At the PBE0-D3(BJ)//ωB97X-D3(BJ) level, the gas-phase dissociative electron attachment e⁻ + HNEt2 → CH3CH2NHCH2 + CH3⁻ (parent molecule: diethylamine) (remark: not checked against measurements) shows a 0 K thermochemical threshold energy of 3.42 eV.
At the RPBE level, a single Ag adatom at a close-packed step of Cu(100) shows an E(step foot) − E(terrace) of -0.249 eV.
At the PBE0-D3(BJ) level, the gas-phase reaction SnCl2(C2H4) → SnCl2 + C2H4 (remark: not checked against measurements; a ligand is only loosely held) shows a ΔH_diss(298 K) of the bond of 35.5 kJ/mol and a ΔS of reaction at T = 298 K and p = 1 bar of 125 J/(mol K).
According to r2SCAN ΔSCF on r2SCAN+rVV10 geometries, an F atom (bonded to Si; accepting an H bond from O) of intact adsorbed SiF2 on amorphous SiO2 surface at a coverage of 4.1 OH per nm² (surface coverage 0.69 nm⁻²) (remark: its lab check passed, but had no case like this; one small patch, and a learned potential made the glass; the surface is metastable, as it has a lower form; at best metastable, as a reacted form is lower) has a binding energy Eb of the fluorine 1s level with respect to the vacuum level of the surface without adsorbates (calibrated to one measured line) of 691.42 eV.
According to r2SCAN+rVV10, the band of the Si-H stretch of SiH3 bonded to Si (mixed with the symmetric Si-H stretch of SiH2 bonded to Ge and Si; 3 modes per cell) at the reacting site after the step Si2H6(g) → Si2H5* + H* (at neighbouring atoms of two dimers in one row (bare Si and bare Ge)) on clean Si(001)-2×1 (2.4 nm² cell) (remark: not checked against measurements; this method's intensities are noisy on Si and Ge, and weak ones by twofold or more; the product may have lower forms) has an IR intensity per cell with the field normal to the surface of 63 km/mol.
According to DFT (r2SCAN), an O atom (bonded to 2 In and 1 Ga; 2.53 Å from the defect) at interstitial H (charge -1; as a hydroxyl; nearest metals Ga at 2.3 Å, Ga at 2.5 Å, In at 2.7 Å, In at 2.9 Å and Ga at 2.9 Å) in amorphous InGaZnO4 generated with a cooling rate of 3 K/ps (remark: not checked against measurements; a learned potential made the glass; it may ionize in a larger cell; metals trap two of the electrons, and in HSE06 such forms are almost never as stable as charge +1; includes a lasting rearrangement of the glass; without the cell's charged background, about 0.2 eV higher per unit of positive charge; with the core hole its sign may differ) has an initial-state contribution to the O 1s binding energy shift from the average over O atoms in the defect-free film of -0.18 eV and an initial-state O 1s core-level shift (CLS) from the same atom's binding energy in the pristine structure of -0.08 eV.
According to r2SCAN-D4/SMD//B3LYP-D4, rupture of the silicon–oxygen bond of the low-k organosilicate model compound Si(CH3)2(OH)-OSiH3 by HF in an aqueous medium (3 extra explicit H2O, [etchant] = 1 M, associative alternative to the lowest pathway found) (remark: this method missed its lab check) has a largest free energy barrier at 25 °C measured from the reactants or any preceding minimum of 73.5 kJ/mol.
At the transition-state theory on optB88-vdW//r2SCAN+rVV10 level, MoCl5 adsorbed on a full inhibitor layer of benzotriazole (bound by benzotriazole → C6H5N3*; 2.0 per nm²), less one molecule per cell, on pristine W(110) (1.48 nm² surface unit cell) (remark: not checked against measurements; with estimated vibrations) shows a molecular desorption activation energy from the local Arrhenius slope at 400 °C of 6.05 eV, a log10(k_des/s⁻¹) for molecular desorption at 250 °C of -39.7, a log10(k_des/s⁻¹) for molecular desorption at 400 °C of -26.7 and a log10(k_des/s⁻¹) for molecular desorption at 550 °C of -18.4.
At the rev-vdW-DF2//r2SCAN+rVV10 level, 2,2,6,6-tetramethyl-3,5-heptanedione (enol) adsorbed on hydroxylated α-Al2O3(0001), with 15.3 bridging OH per nm² (associative (non-dissociative) adsorption at 0.73 nm⁻²) (remark: not checked against measurements) shows an adsorption energy (negative if bound) of -0.88 eV.
According to rev-vdW-DF2, the reaction Al(CH3)BrCl* → Al(CH3)Cl* + Br* on Al-terminated Al3Ta(110) (remark: this method puts whole depositions too far uphill) has a reaction energy E_rxn, non-interacting separate adsorbates of 0.39 eV.
According to DFT (r2SCAN), F on O's site in amorphous In-Ga-Zn oxide (In:Ga:Zn = 5:1:6) (at an O site originally bonded to In at 1.99 Å, In at 2.19 Å, In at 2.20 Å, In at 2.24 Å) (remark: a learned potential made the glass; not checked against measurements; one site in one model) has an incorporation energy of ½F2 into the O vacancy (initial charge 0, final charge +1, Fermi energy at the CBM, negative if exothermic) of -3.80 eV and an incorporation energy of ½F2 into the O vacancy (initial charge +2, final charge +1, Fermi energy at the CBM, negative if exothermic) of -3.15 eV.
According to optB88-vdW//rev-vdW-DF2, the surface reaction Al(CH3)3(a) → Al(CH3)2(a) + CH3(a) on Al-terminated θ-CuAl2(001) with a pre-existing CH3 adlayer of density 4.1 nm⁻² (1.46 nm² surface supercell) (remark: the same calculation in rev-vdW-DF2 missed its lab check on clean surfaces' barriers; the saddle has no imaginary mode on a rigid slab; the surface itself rearranges) has an energy of the activated complex relative to the reactant in the gas phase of -0.69 eV and a difference in gas-referenced transition-state energy between the covered and clean surfaces (covered − clean) of 0.11 eV.